{"compound": "CuGaS₂(101) [I4̄2d]/GaS(0001) [P6₃/mmc]", "method": "r2SCAN+rVV10", "W_sep [J/m²]": 0.177, "shortest nearest-neighbor distance across the interface [Å]": 2.33, "dipole potential step across the interface [eV]": 0.722}
{"compound": "Fm-3m ThGe(100) on P63/mmc PtSb(10-10)", "method": "r2SCAN+rVV10", "W_sep [J/m²]": 1.50, "shortest nearest-neighbor distance across the interface [Å]": 2.62, "Φ(ThGe) − Φ(PtSb) [eV]": -0.868}
{"compound": "CoSi(100) [P2₁3]/Bi₁₂SiO₂₀(100) [I23]", "method": "r2SCAN+rVV10", "remark": "this method failed a lab check: work of separation", "W_sep [J/m²]": 1.31}
{"compound": "TiRu(111) [Pm3̄m]/Mo(111) [Im3̄m], fit 2", "method": "r2SCAN+rVV10", "W_sep [J/m²]": 6.53, "shortest nearest-neighbor distance across the interface [Å]": 2.65, "Φ(TiRu) − Φ(Mo) [eV]": 0.293}
{"compound": "Cmce FeSi2(110) on I4/mcm SrS2(100)", "method": "r2SCAN+rVV10", "W_sep [J/m²]": 1.44, "shortest nearest-neighbor distance across the interface [Å]": 2.11, "dipole potential step across the interface [eV]": 1.01}
{"compound": "Fm-3m Ag(110) on I4/m Nb21S8(110)", "method": "r2SCAN+rVV10", "W_sep [J/m²]": 2.77, "shortest nearest-neighbor distance across the interface [Å]": 2.74, "Φ(Ag) − Φ(Nb₂₁S₈) [eV]": 0.604}
{"compound": "Cu₆Sn₅(110) [C2/c]/CaS(100) [Fm3̄m]", "method": "r2SCAN+rVV10", "remark": "this method failed a lab check: work of separation", "W_sep [J/m²]": 0.688}
{"compound": "Fm-3m Au(100) on P42/mnm SnO2(110)", "method": "r2SCAN+rVV10", "remark": "this method failed a lab check: work of separation", "W_sep [J/m²]": 1.19}